Relaxed structures from a DFT study of interstitial O near the interface of amorphous Al2O3 on amorphous InGa3Zn2O8

They can include metastable forms and reference structures, such as a clean host or a free molecule. Learned potentials proposed many of the starting structures, and made any amorphous part.

A periodic cell (Al52Ga30In10O159Zn20, charge -1, net moment 1 μB), relaxed in HSE06:
271
Lattice="11 0 0 0 11 0 0 0 25.3497" pbc="T T T"
Ga 8.368 3.927 0.206
O 7.844 9.369 0.213
O 0.266 9.888 0.252
In 2.519 3.885 0.413
O 5.58 7.179 0.65
Zn 7.494 0.318 0.726
Zn 3.581 0.698 0.699
Ga 5.533 5.227 0.938
Ga 9.561 9.087 0.915
Ga 3.447 7.324 0.961
O 3.676 5.453 1.11
O 8.928 5.49 1.125
O 5.777 3.173 1.221
In 10.963 6.187 1.246
O 1.506 7.707 1.162
O 9.025 2.857 1.555
Zn 10.962 2.863 1.637
O 0.338 0.974 1.699
O 2.974 2.314 1.713
O 3.281 10.114 1.738
Zn 1.438 9.685 1.859
O 8.958 10.543 2.134
O 6.25 0.369 2.229
O 0.729 4.472 2.332
O 9.848 7.802 2.312
Ga 6.021 2.119 2.695
O 5.993 5.535 2.748
Zn 8.262 6.409 2.742
O 3.933 7.805 2.725
Ga 10.281 0.391 3.1
O 7.229 8.016 3.071
Zn 8.733 3.691 3.233
Ga 5.604 7.293 3.332
Ga 2.877 2.042 3.516
Ga 3.853 9.882 3.451
In 7.267 10.018 3.489
O 0.353 9.834 3.551
Zn 4.742 4.58 3.849
O 0.905 6.726 3.847
O 7.372 2.467 3.873
Ga 10.68 8.08 3.948
O 4.671 2.557 3.965
O 2.876 0.354 4.135
Ga 1.229 4.812 4.072
Zn 2.775 7.115 4.236
O 10.028 1.8 4.277
O 8.726 5.258 4.27
O 5.407 9.712 4.398
O 1.736 2.951 4.59
O 3.06 5.209 4.603
O 2.938 8.884 4.963
Zn 1.563 10.293 5.042
O 8.598 10.663 4.974
O 5.128 7.19 5.138
Ga 8.289 1.522 5.181
O 5.897 4.369 5.457
O 10.101 8.108 5.66
Ga 5.465 2.611 5.843
O 0.501 4.719 5.818
Zn 10.738 2.857 5.868
O 6.58 1.133 6.02
Ga 4.558 8.792 5.961
In 7.838 4.923 6.163
O 8.767 2.846 6.461
In 2.407 3.93 6.524
Zn 4.9 5.858 6.452
Zn 10.797 6.393 6.623
In 9.087 9.579 6.745
O 3.846 2.284 6.782
O 0.976 10.479 6.795
O 4.484 10.384 6.988
O 7.09 9.152 7.243
Zn 2.264 0.864 7.309
Ga 6.272 10.784 7.25
O 1.02 2.461 7.416
O 9.216 5.706 7.43
O 1.368 7.161 7.47
O 3.639 5.084 7.7
O 6.424 5.921 7.697
O 4.306 7.991 7.738
O 6.146 3.215 7.781
Ga 0.994 8.899 7.792
O 8.942 0.29 8.064
In 7.956 2.19 8.44
Ga 4.686 1.991 8.517
O 10.217 8.93 8.456
Zn 2.938 6.739 8.654
Ga 3.959 9.747 8.742
O 6.188 0.876 8.764
In 6.223 7.736 8.81
Ga 5.494 4.723 8.925
O 3.353 0.72 8.954
O 2.187 9.366 9.061
Ga 0.38 2.646 9.164
Zn 8.983 5.169 9.234
O 9.636 3.177 9.407
O 7.259 4.213 9.717
O 4.529 3.28 9.806
O 1.608 3.896 9.816
O 5.472 9.489 9.79
Ga 9.628 10.975 9.785
O 0.242 0.915 9.895
O 4.881 6.242 9.903
O 7.907 7.293 9.948
Ga 9.608 7.939 9.89
Zn 1.944 0.041 10.236
O 10.297 6.293 10.246
Zn 6.298 0.094 10.618
O 8.216 1.002 10.566
O 2.33 6.9 10.729
Ga 3.059 3.311 10.85
O 9.796 9.484 10.985
In 0.873 5.398 11.168
O 2.941 9.876 11.413
O 2.447 1.751 11.592
In 9.124 2.597 11.607
Zn 7.723 6.319 11.694
Ga 4.276 6.41 11.661
O 10.939 3.568 11.947
Ga 2.21 8.35 11.956
O 5.338 0.995 12.072
O 8.216 4.487 12.141
O 3.437 4.688 12.052
O 5.97 6.939 12.339
Zn 3.64 0.232 12.547
Ga 1.055 1.531 12.826
Ga 9.81 9.069 12.823
O 10.264 1.14 12.854
O 8.435 7.833 12.943
O 3.465 7.49 13.041
O 0.599 8.301 12.979
O 0.644 5.623 13.275
Ga 6.173 1.875 13.4
Ga 6.664 8.23 13.497
O 1.932 0.081 13.575
O 8.009 2.142 13.614
O 5.972 3.686 13.656
Al 0.029 4.045 13.658
Al 7.812 4.087 13.821
Zn 4.11 4.192 13.752
O 6.548 10.022 13.783
O 1.253 2.857 14.072
Al 0.712 7.035 14.257
O 9.701 10.022 14.395
Ga 9.43 0.961 14.574
O 9.54 4.046 14.595
O 7.489 5.598 14.789
Al 3.727 7.5 14.855
O 5.514 1.367 15.113
O 4.201 5.71 15.05
O 5.778 7.608 15.094
O 3.359 9.302 15.127
Al 2.006 10.48 15.193
O 2.074 6.779 15.29
O 10.324 7.275 15.282
Al 6.47 10.842 15.306
O 3.296 3.431 15.495
Al 5.879 5.79 15.631
Al 8.772 6.486 15.721
Al 1.45 2.517 15.843
O 8.068 0.374 15.895
O 10.539 1.908 15.894
Al 2.557 5.12 15.895
Al 9.959 8.989 15.868
O 2.3 0.973 16.069
O 0.866 4.276 16.147
O 8.3 8.215 16.101
O 0.658 9.663 16.064
Al 4.798 2.7 16.164
Al 9.87 3.577 16.393
O 5.846 4.122 16.479
O 5.755 9.804 16.515
Al 6.618 8.218 16.729
Al 4.089 9.365 16.755
O 8.151 2.87 16.946
O 9.033 5.184 16.925
O 4.093 7.651 17.014
O 6.736 6.375 17.17
Al 7.372 4.413 17.353
Al 8.046 1.209 17.468
O 2.699 5.309 17.634
O 2.917 10.202 17.645
O 4.38 1.945 17.664
O 1.609 2.533 17.825
Al 1.161 9.616 17.801
Al 2.745 1.031 17.931
O 10.367 3.464 18.225
Al 1.237 4.349 18.228
Al 2.939 6.98 18.158
O 1.479 7.952 18.241
O 10.283 9.109 18.18
O 6.619 0.613 18.326
O 9.439 0.818 18.487
O 6.913 8.535 18.459
O 0.957 0.206 18.617
Al 0.001 1.813 18.568
O 0.185 5.74 18.579
Al 7.324 6.833 18.925
Al 9.542 5.058 18.962
Al 10.822 7.438 18.967
O 7.581 4.775 19.075
O 9.063 6.858 19.097
Al 5.22 1.546 19.207
Al 6.46 10.06 19.389
Al 9.548 10.259 19.362
O 4.799 9.357 19.638
O 3.488 0.926 19.67
O 3.55 6.811 19.785
O 1.941 4.264 20.036
O 6.044 2.905 20.13
O 6.04 6.436 20.086
O 8.046 10.077 20.222
O 0.543 1.895 20.285
Al 1.057 0.151 20.5
Al 6.221 4.695 20.516
O 5.809 0.46 20.619
Al 4.987 7.832 20.628
O 2.17 9.741 20.593
O 9.858 4.698 20.684
O 0.265 7.487 20.684
Al 3.85 10.456 20.676
Al 3.014 5.485 20.793
O 10.506 10.342 20.804
Al 1.396 3.058 21.22
O 4.438 4.583 21.371
Al 6.649 1.815 21.479
Al 0.133 5.817 21.534
Al 1.806 8.143 21.529
O 6.334 8.594 21.583
O 1.895 6.254 21.917
O 3.673 8.231 21.873
Al 7.689 9.573 21.884
O 8.323 2.343 21.975
O 7.257 4.873 22.026
Al 8.94 4.21 22.141
O 2.758 2.449 22.243
O 1.095 0.382 22.297
O 0.519 4.007 22.386
O 3.998 10.943 22.475
Al 10.702 10.169 22.605
Al 4.209 3.381 22.654
O 9.169 9.053 22.722
O 7.186 0.099 22.845
O 5.694 2.439 22.844
O 9.867 6.03 22.77
Al 2.565 0.829 23.043
O 0.885 8.81 23.032
Al 6.636 5.767 23.433
O 5.07 6.396 23.373
Al 8.511 1.357 23.464
Al 9.318 7.468 23.542
Al 4.285 7.918 23.466
Al 5.454 10.82 23.516
O 10.015 0.477 23.869
O 9.324 3.762 23.925
O 7.643 7.109 24.021
Al 0.09 3.976 24.055
O 5.454 9.152 24.118
O 4.098 3.472 24.416
O 2.954 8.017 24.618
O 2.162 0.555 24.699
Al 5.755 2.587 24.784
O 6.681 4.576 24.817
Al 1.116 8.375 24.771
O 5.168 0.856 24.911
O 7.569 1.907 24.866
O 0.584 2.593 25.037
O 0.958 5.15 25.018
O 10.324 7.7 24.985
Al 6.641 8.199 25.038
Al 0.441 0.747 25.197

A periodic cell (Al52Ga30In10O159Zn20, charge -1, net moment 1 μB), relaxed in HSE06:
271
Lattice="11 0 0 0 11 0 0 0 25.3497" pbc="T T T"
Ga 8.37 3.919 0.197
O 7.841 9.369 0.214
O 0.269 9.886 0.247
In 2.521 3.885 0.409
Zn 7.482 0.317 0.723
Zn 3.582 0.706 0.701
O 5.59 7.174 0.662
Ga 5.535 5.22 0.941
Ga 9.562 9.089 0.908
Ga 3.447 7.321 0.959
O 3.678 5.452 1.109
O 8.928 5.482 1.125
O 5.777 3.173 1.222
In 10.963 6.185 1.241
O 1.507 7.704 1.16
O 9.037 2.852 1.544
Zn 10.973 2.864 1.632
O 0.347 0.975 1.687
O 2.981 2.323 1.721
O 3.289 10.117 1.734
Zn 1.447 9.684 1.849
O 8.961 10.543 2.131
O 6.253 0.379 2.237
O 0.73 4.476 2.335
O 9.851 7.804 2.308
Ga 6.019 2.129 2.704
Zn 8.269 6.425 2.73
O 3.936 7.806 2.72
O 5.998 5.528 2.752
Ga 10.293 0.389 3.084
O 7.229 8.021 3.067
Zn 8.736 3.713 3.203
Ga 5.607 7.29 3.315
Ga 3.858 9.894 3.447
Ga 2.891 2.057 3.526
O 0.364 9.838 3.542
In 7.271 10.02 3.487
O 7.384 2.488 3.862
Zn 4.758 4.591 3.874
O 0.913 6.734 3.851
Ga 10.688 8.089 3.94
O 4.682 2.575 3.987
O 2.882 0.366 4.129
Ga 1.237 4.822 4.072
Zn 2.784 7.121 4.235
O 10.043 1.792 4.264
O 8.743 5.271 4.253
O 5.41 9.732 4.402
O 1.737 2.956 4.598
O 3.067 5.214 4.611
O 2.942 8.894 4.949
Zn 1.57 10.306 5.038
O 8.591 10.67 4.977
O 5.139 7.197 5.128
Ga 8.302 1.531 5.152
O 5.92 4.391 5.488
O 10.11 8.123 5.653
Zn 10.77 2.85 5.836
O 0.51 4.731 5.817
Ga 5.473 2.642 5.889
O 6.601 1.171 6.041
Ga 4.559 8.806 5.95
In 7.87 4.931 6.144
O 8.786 2.857 6.433
In 2.41 3.95 6.534
Zn 4.922 5.897 6.471
Zn 10.824 6.418 6.606
In 9.076 9.576 6.748
O 3.847 2.308 6.802
O 0.982 10.495 6.788
O 4.456 10.412 6.971
O 7.068 9.171 7.212
Ga 6.244 10.794 7.226
Zn 2.254 0.886 7.32
O 1.004 2.484 7.424
O 9.23 5.739 7.402
O 1.393 7.171 7.472
O 3.668 5.088 7.7
O 6.447 5.939 7.744
O 4.316 8.009 7.708
O 6.157 3.224 7.843
Ga 0.995 8.909 7.785
O 8.959 0.284 8.07
In 7.954 2.148 8.357
O 10.223 8.932 8.444
Ga 4.691 2.009 8.543
Zn 2.955 6.76 8.681
Ga 3.94 9.78 8.729
O 6.182 0.867 8.757
In 6.209 7.781 8.82
Ga 5.451 4.754 8.939
O 3.343 0.749 8.962
O 2.179 9.394 9.053
Ga 0.335 2.678 9.163
Zn 9.062 5.163 9.189
O 9.553 3.193 9.386
O 4.53 3.301 9.839
O 1.572 3.924 9.81
O 5.425 9.515 9.793
Ga 9.622 10.991 9.807
O 0.219 0.958 9.902
O 7.213 4.838 9.858
O 4.755 6.303 9.871
Ga 9.6 7.99 9.906
O 7.861 7.547 10.006
Zn 1.924 0.067 10.237
O 10.25 6.323 10.254
Zn 6.289 0.087 10.62
O 8.198 1.008 10.569
O 2.258 6.929 10.751
Ga 3.026 3.335 10.85
O 9.861 9.52 11.005
In 0.831 5.427 11.181
O 2.9 9.892 11.416
O 2.433 1.768 11.592
In 9.108 2.574 11.645
Zn 7.633 6.243 11.554
Ga 4.24 6.432 11.663
O 10.923 3.572 11.935
Ga 2.174 8.369 11.976
O 5.331 0.993 12.072
O 3.41 4.705 12.054
O 8.213 4.44 12.164
O 5.949 6.906 12.326
Zn 3.634 0.231 12.545
Ga 1.052 1.534 12.834
Ga 9.789 9.056 12.838
O 10.26 1.144 12.871
O 8.437 7.807 12.933
O 3.452 7.51 13.042
O 0.583 8.307 13.015
O 0.611 5.626 13.288
Ga 6.161 1.861 13.411
Ga 6.677 8.196 13.477
O 1.933 0.09 13.582
O 7.996 2.116 13.643
O 5.959 3.671 13.669
Al 0.006 4.041 13.652
Zn 4.104 4.193 13.744
Al 7.801 4.074 13.839
O 6.545 9.993 13.777
O 1.236 2.864 14.077
Al 0.697 7.033 14.278
O 9.691 10.017 14.41
Ga 9.421 0.948 14.592
O 9.531 4.03 14.608
O 7.481 5.584 14.803
Al 3.724 7.499 14.853
O 4.193 5.704 15.047
O 5.502 1.346 15.117
O 5.772 7.596 15.086
O 3.35 9.3 15.131
Al 1.999 10.478 15.195
O 2.072 6.772 15.293
O 10.319 7.268 15.313
Al 6.466 10.821 15.298
O 3.288 3.424 15.493
Al 5.869 5.782 15.632
Al 8.762 6.481 15.728
Al 1.443 2.515 15.847
O 8.057 0.359 15.907
O 10.534 1.898 15.908
Al 2.555 5.114 15.896
Al 9.949 8.985 15.888
O 2.292 0.97 16.074
O 8.287 8.207 16.106
O 0.654 9.661 16.067
Al 4.789 2.689 16.161
O 0.864 4.271 16.164
Al 9.86 3.567 16.401
O 5.834 4.113 16.482
O 5.748 9.796 16.515
Al 6.605 8.208 16.726
Al 4.082 9.363 16.756
O 9.024 5.176 16.933
O 8.14 2.862 16.951
O 4.091 7.649 17.014
O 6.723 6.367 17.174
Al 7.361 4.407 17.355
Al 8.035 1.201 17.472
O 2.699 5.306 17.635
O 4.373 1.94 17.666
O 2.913 10.198 17.651
O 1.603 2.526 17.831
Al 1.159 9.612 17.801
Al 2.74 1.028 17.933
O 10.358 3.457 18.23
Al 1.233 4.345 18.222
Al 2.935 6.977 18.157
O 1.473 7.948 18.242
O 10.272 9.103 18.172
O 6.609 0.607 18.331
O 9.429 0.812 18.491
O 6.904 8.529 18.459
O 0.948 0.198 18.621
Al 10.994 1.807 18.569
O 0.18 5.734 18.582
Al 7.317 6.828 18.924
Al 9.535 5.052 18.959
Al 10.816 7.432 18.964
O 7.572 4.769 19.078
O 9.057 6.853 19.097
Al 5.212 1.542 19.209
Al 6.455 10.055 19.385
Al 9.542 10.253 19.362
O 4.796 9.354 19.642
O 3.482 0.922 19.675
O 3.546 6.809 19.784
O 1.94 4.259 20.032
O 6.036 2.901 20.132
O 6.037 6.434 20.091
O 8.04 10.067 20.222
O 0.537 1.888 20.287
Al 1.053 0.146 20.5
Al 6.218 4.691 20.515
O 5.802 0.455 20.624
Al 4.984 7.828 20.629
O 2.168 9.737 20.596
O 9.852 4.694 20.684
O 0.259 7.484 20.682
Al 3.848 10.453 20.679
Al 3.01 5.481 20.79
O 10.502 10.336 20.804
Al 1.395 3.053 21.215
O 4.435 4.583 21.374
Al 6.644 1.811 21.478
Al 0.13 5.812 21.529
Al 1.803 8.137 21.526
O 6.327 8.587 21.595
O 1.891 6.251 21.912
O 3.67 8.223 21.874
Al 7.684 9.567 21.886
O 8.318 2.338 21.974
O 7.253 4.868 22.028
Al 8.935 4.202 22.137
O 2.757 2.444 22.241
O 1.091 0.375 22.299
O 0.522 4.005 22.381
O 3.996 10.937 22.48
Al 10.699 10.163 22.603
Al 4.207 3.377 22.652
O 9.166 9.049 22.723
O 7.184 0.092 22.849
O 5.691 2.435 22.846
O 9.869 6.026 22.772
Al 2.564 0.825 23.041
O 0.882 8.804 23.031
Al 6.635 5.763 23.433
O 5.069 6.393 23.388
Al 8.508 1.351 23.461
Al 9.318 7.464 23.541
Al 4.286 7.916 23.465
Al 5.453 10.815 23.519
O 10.013 0.474 23.869
O 9.326 3.757 23.919
Al 0.092 3.977 24.048
O 7.644 7.104 24.023
O 5.452 9.149 24.125
O 4.097 3.467 24.415
O 2.954 8.015 24.618
O 2.166 0.556 24.699
Al 5.756 2.586 24.782
O 6.682 4.57 24.816
Al 1.116 8.371 24.768
O 5.174 0.853 24.916
O 7.57 1.908 24.864
O 0.59 2.595 25.03
O 0.959 5.15 25.016
O 10.323 7.698 24.985
Al 6.641 8.194 25.04
Al 0.443 0.747 25.189

A periodic cell (Al52Ga30In10O159Zn20, charge -2), relaxed in HSE06:
271
Lattice="11 0 0 0 11 0 0 0 25.3497" pbc="T T T"
Ga 8.364 3.943 0.209
O 7.842 9.382 0.208
O 0.261 9.899 0.253
In 2.511 3.895 0.427
O 5.563 7.189 0.622
Zn 7.499 0.336 0.747
Zn 3.581 0.687 0.709
Ga 5.527 5.245 0.946
Ga 9.555 9.101 0.915
Ga 3.451 7.342 0.974
O 3.671 5.466 1.105
O 8.925 5.509 1.104
O 5.77 3.182 1.224
In 10.96 6.203 1.249
O 1.506 7.721 1.165
O 9.019 2.867 1.55
Zn 10.95 2.861 1.636
O 0.322 0.975 1.709
O 2.969 2.305 1.702
O 3.28 10.085 1.723
Zn 1.425 9.705 1.869
O 8.944 10.56 2.132
O 6.229 0.365 2.23
O 0.734 4.473 2.292
O 9.83 7.815 2.296
Ga 5.997 2.119 2.699
O 5.988 5.56 2.747
Zn 8.234 6.395 2.73
O 3.935 7.797 2.744
Ga 10.256 0.405 3.123
O 7.224 8.014 3.079
Zn 8.746 3.658 3.259
Ga 5.601 7.304 3.407
Ga 3.846 9.842 3.445
Ga 2.873 2.029 3.509
In 7.254 10.02 3.5
O 0.334 9.844 3.551
Zn 4.729 4.586 3.841
O 0.867 6.727 3.817
O 7.36 2.454 3.856
Ga 10.649 8.088 3.939
O 4.651 2.558 3.955
Ga 1.202 4.798 4.041
O 2.87 0.327 4.101
Zn 2.74 7.101 4.246
O 9.988 1.834 4.274
O 8.715 5.254 4.253
O 5.399 9.643 4.388
O 1.704 2.933 4.548
O 3.023 5.199 4.526
O 2.93 8.864 4.973
Zn 1.563 10.28 5.036
O 8.608 10.674 4.96
Ga 8.238 1.522 5.197
O 5.114 7.144 5.196
O 5.885 4.371 5.422
O 10.049 8.118 5.636
O 0.446 4.708 5.766
Ga 5.435 2.613 5.867
Zn 10.661 2.872 5.91
O 6.524 1.083 5.963
Ga 4.545 8.751 5.992
In 7.819 4.945 6.153
O 8.703 2.855 6.468
In 2.349 3.893 6.476
Zn 4.88 5.776 6.524
Zn 10.777 6.401 6.587
O 3.763 2.233 6.736
In 9.062 9.595 6.751
O 0.969 10.488 6.782
O 4.476 10.349 6.997
O 7.072 9.144 7.242
Zn 2.275 0.858 7.271
Ga 6.264 10.786 7.263
O 0.989 2.438 7.388
O 9.219 5.708 7.41
O 1.338 7.197 7.403
O 3.477 5.105 7.623
O 6.014 3.15 7.678
O 6.446 5.878 7.696
O 4.294 7.961 7.781
Ga 0.977 8.919 7.785
O 8.903 0.314 8.07
O 10.2 8.925 8.43
Ga 4.651 1.996 8.49
In 7.905 2.272 8.491
Zn 2.873 6.709 8.59
O 6.168 0.876 8.769
In 6.214 7.697 8.825
Ga 3.955 9.726 8.758
O 3.335 0.71 8.948
Ga 5.794 4.617 9.048
O 2.176 9.342 9.067
Ga 0.45 2.603 9.165
Zn 9.009 5.109 9.208
O 9.742 3.143 9.401
O 7.43 4.035 9.692
Ga 9.607 0.009 9.786
O 4.597 3.249 9.824
O 1.671 3.866 9.806
O 5.471 9.473 9.802
O 0.263 0.875 9.893
O 5.019 6.135 9.927
Ga 9.609 7.922 9.859
O 7.911 7.283 9.958
Zn 1.948 0.014 10.239
O 10.338 6.287 10.199
Zn 6.29 0.106 10.614
O 8.21 1.013 10.599
O 2.389 6.872 10.692
Ga 3.12 3.303 10.847
O 9.794 9.48 10.95
In 0.9 5.373 11.129
O 2.958 9.871 11.42
In 9.088 2.704 11.52
O 2.467 1.76 11.604
Ga 4.319 6.376 11.637
Zn 7.735 6.284 11.685
O 10.975 3.553 11.921
Ga 2.241 8.324 11.922
O 5.341 0.99 12.097
O 3.461 4.679 12.059
O 8.331 4.543 12.266
O 5.992 6.928 12.356
Zn 3.623 0.251 12.552
O 10.245 1.204 12.841
Ga 1.039 1.573 12.804
Ga 9.819 9.068 12.773
O 8.453 7.833 12.943
O 0.619 8.299 12.946
O 3.481 7.467 13.024
O 0.644 5.621 13.24
Ga 6.182 1.886 13.408
Ga 6.686 8.228 13.493
O 1.902 0.106 13.573
Al 0.008 4.05 13.624
O 8.007 2.158 13.67
O 5.987 3.698 13.667
Zn 4.124 4.197 13.761
O 6.563 10.016 13.797
Al 7.84 4.081 13.876
O 1.24 2.882 14.083
Al 0.722 7.029 14.218
O 9.709 10.04 14.336
Ga 9.428 0.993 14.548
O 9.572 4.064 14.644
O 7.498 5.588 14.84
Al 3.726 7.497 14.835
O 5.523 1.373 15.128
O 4.209 5.714 15.064
O 5.791 7.611 15.099
O 3.337 9.299 15.117
O 10.332 7.277 15.244
Al 1.983 10.488 15.183
O 2.074 6.769 15.27
Al 6.481 10.849 15.31
O 3.302 3.433 15.501
Al 5.882 5.8 15.652
Al 8.797 6.481 15.727
Al 1.446 2.519 15.845
Al 9.953 8.997 15.776
O 8.088 0.362 15.902
O 10.547 1.909 15.912
Al 2.565 5.122 15.903
O 2.294 0.972 16.072
O 8.322 8.217 16.104
O 0.629 9.672 16.071
Al 4.803 2.704 16.172
O 0.883 4.279 16.195
Al 9.891 3.582 16.413
O 5.846 4.128 16.503
O 5.75 9.81 16.514
Al 6.628 8.228 16.727
Al 4.08 9.369 16.739
O 8.16 2.877 16.952
O 9.048 5.197 16.954
O 4.096 7.659 17.014
O 6.736 6.389 17.19
Al 7.382 4.421 17.361
Al 8.061 1.21 17.467
O 2.715 5.32 17.643
O 2.91 10.197 17.643
O 4.38 1.942 17.669
O 1.617 2.531 17.839
Al 1.143 9.615 17.813
Al 2.743 1.026 17.934
O 10.373 3.468 18.243
Al 1.244 4.356 18.224
Al 2.95 6.99 18.165
O 1.486 7.95 18.243
O 6.628 0.621 18.327
O 10.313 9.115 18.265
O 9.444 0.824 18.503
O 6.926 8.552 18.458
O 0.966 0.213 18.63
Al 0.01 1.817 18.576
O 0.193 5.747 18.6
Al 7.33 6.848 18.93
Al 9.548 5.066 18.972
Al 10.829 7.448 18.989
O 7.583 4.777 19.086
O 9.067 6.863 19.118
Al 5.222 1.55 19.21
Al 6.466 10.071 19.39
Al 9.552 10.273 19.391
O 3.493 0.922 19.675
O 4.809 9.362 19.652
O 3.557 6.821 19.795
O 1.948 4.271 20.041
O 6.043 2.911 20.132
O 6.048 6.447 20.092
O 8.045 10.085 20.237
O 0.547 1.902 20.295
Al 1.058 0.161 20.513
Al 6.226 4.703 20.515
O 5.816 0.469 20.622
Al 4.994 7.838 20.644
O 2.165 9.745 20.601
O 9.861 4.701 20.695
O 0.27 7.49 20.706
Al 3.847 10.455 20.684
Al 3.019 5.492 20.797
O 10.501 10.371 20.835
Al 1.402 3.067 21.225
O 4.442 4.588 21.369
Al 6.648 1.824 21.482
Al 0.14 5.817 21.546
Al 1.809 8.15 21.543
O 6.34 8.595 21.6
O 1.905 6.259 21.926
O 3.674 8.249 21.881
Al 7.69 9.581 21.897
O 8.32 2.35 21.978
O 7.257 4.88 22.03
Al 8.938 4.216 22.147
O 2.763 2.458 22.247
O 1.103 0.392 22.309
O 0.527 4.016 22.392
O 4 10.954 22.478
Al 10.705 10.183 22.623
Al 4.211 3.393 22.658
O 9.172 9.06 22.732
O 5.694 2.449 22.848
O 9.867 6.033 22.777
O 7.186 0.107 22.853
O 0.89 8.823 23.041
Al 2.571 0.841 23.055
O 5.068 6.404 23.346
Al 6.633 5.776 23.434
Al 8.508 1.369 23.471
Al 9.319 7.473 23.548
Al 4.286 7.924 23.474
Al 5.455 10.831 23.52
O 10.012 0.489 23.876
O 9.322 3.761 23.925
O 7.641 7.118 24.022
Al 0.088 3.982 24.06
O 5.453 9.165 24.119
O 4.092 3.484 24.418
O 2.953 8.022 24.621
O 2.16 0.559 24.707
Al 5.747 2.599 24.792
O 6.675 4.587 24.819
Al 1.118 8.384 24.78
O 5.157 0.868 24.91
O 7.561 1.914 24.87
O 0.581 2.597 25.037
O 0.955 5.162 25.012
O 10.328 7.711 24.984
Al 6.64 8.212 25.039
Al 0.44 0.754 25.207
